Calculated properties

rutile GeO₂ (P42/mnm) containing 7.5×10²⁰ cm⁻³ substitutional Ta on Ge sites (2.08% site fraction), regularly spaced neutral dopants, constrained to the pristine r2SCAN cell, no SO coupling
functional: LAK on r2SCAN geometries
remark: not checked against measurements; dopant states pin the Fermi level, so the carrier count is an estimate
centre energy of the second-lowest minority-spin Ta d band in the conduction band relative to Ev: 5.74 eV
E_min − E_VBM of the second-lowest minority-spin Ta d level in the conduction band: 5.68 eV
upper limit of the second-lowest minority-spin tantalum d level inside the conduction band, above the VBM: 5.79 eV
filling of the second minority-spin Ta d level counted up from the lowest, in the conduction band: 0.0 %
Ta character of the second-lowest minority-spin Ta-d level in the CB: 71 %